Calculated properties

| formula | space group | theory | result |
|---|---|---|---|
| Ca2 Co1 N2 Ni1 | Pmmm | r2SCAN shifted to the HSE06 gap | calculated absorption threshold measured from the band-gap energy 0.04 eV; threshold energy for direct absorption of 10 per micrometer 1.05 eV; absorption coefficient at 589 nm from direct transitions 36 per μm; ideal solar cell efficiency for a 0.5 μm thick absorber with direct absorption only 24.3 % |
| Al1 Ba1 Cu1 Pt1 | R3m | r2SCAN | real part of the dielectric constant at a wavelength of 633 nm -6.9; ε2 at 633 nm 9.5 |
| Ni4 Pt3 Ti1 | I4/mmm | r2SCAN | interband ε2 at 3 eV 17; interband ε2 at 5 eV 5.7 |
| Cl5 Cs1 K2 Mn1 | I4/mcm | r2SCAN+U+rVV10 | separation of the two highest valence bands in the VBM spin channel 0.00 eV |
| Br1 Cs2 I5 Tc1 | I4mm | r2SCAN+rVV10 shifted to the HSE06 gap | ordinary index no at 589 nm (E ⊥ c) 2.80; index of refraction for c-polarized light (589 nm) 2.54 |
| C₃H₁₀N₁₀O | P1̄ | r2SCAN+rVV10 | G 8.5 GPa; Young's modulus E 22.0 GPa; Poisson's ratio (μ) 0.30; mass density 1.65 g/cm^3; K 14.2 GPa; universal anisotropic index 3.5 |
| delafossite LuAgO2 | R-3m | r2SCAN | Ag-site Vzz -20.1 ×10²¹ V/m²; Ag-site field-gradient asymmetry parameter 0.00; Lu-site Vzz 23.0 ×10²¹ V/m²; Lu-site field-gradient asymmetry parameter 0.00; Lu quadrupolar coupling magnitude 1937 MHz; highest NQR transition frequency for Lu 415 MHz |
| Ag1 Ba2 Sb3 | Fmmm | r2SCAN+rVV10 | Ba 5d PDOS at EF (states/eV/Ba atom) 0.18; Ag 4d PDOS at EF (states/eV/Ag atom) 0.026; Sb 5s PDOS at EF (states/eV/Sb atom) 0.049; Sb 5p PDOS at EF (states/eV/Sb atom) 0.36 |